{"compound": "Mg2Co4AsP3", "space_group": "Amm2", "method": "DFT (r2SCAN)", "D(E) averaged from about 0.4 eV below to about 0.4 eV above E_F [states/eV per atom]": 0.570, "Hill shear modulus [GPa]": 64.49, "E_VRH [GPa]": 169.7, "Γ-point frequency of the computational cell's topmost phonon branch [cm-1]": 472.9, "excess enthalpy over a mechanical mixture of I4/mmm MgCo2P2 and I4/mmm MgCo2As2 [meV atom⁻¹]": 19.69, "polycrystalline Poisson's ratio ν (Hill average)": 0.316}
{"compound": "Sr2ScNbO6", "space_group": "C2/m", "system": "neutral Sr vacancy, 30-atom cell", "method": "DFT-PBEsol", "net μ_spin per cell [μ_B]": 1.998, "maximum atom-resolved spin moment [μ_B]": 0.209}
{"compound": "MgHfZrZn", "space_group": "P4mm", "system": "(110) surface, 6.5 Å film", "method": "hybrid DFT (HSE06)", "calculated band gap [eV]": 0.00}
{"compound": "scheelite-type strontium molybdate", "space_group": "I41/a", "system": "Ga(Mo) defect, on 1 of 4 sublattice sites", "method": "DFT-PBEsol", "net μ_spin per cell [μ_B]": 3, "maximum atom-resolved spin moment [μ_B]": 0.529}
{"compound": "barium palladium sulfide BaPdS2", "system": "film with its surfaces parallel to the (110) planes, ca. 11 Å thick, outermost barium exchanged for calcium", "method": "HSEsol", "calculated band gap [eV]": 1.53}
{"compound": "Ta2Ti6Si5Ge3", "space_group": "Pm", "method": "vdW-DF-cx", "D(E) averaged from about 0.4 eV below to about 0.4 eV above E_F [states/eV per atom]": 0.612}
{"compound": "SnS2 (tin(IV) sulfide)", "space_group": "I41/amd", "method": "DFT-PBEsol", "unit-cell edge length a [Å]": 7.326, "c lattice constant [Å]": 10.34}
{"compound": "CsSiTe3", "space_group": "Cc", "system": "neutral V(Cs) defect (17-fold site), 40-atom cell, chemical potentials of the pure elements", "method": "DFT (LDA)", "remark": "doubtful: it includes the strain energy of another functional's geometry", "defect formation energy [eV]": 3.17}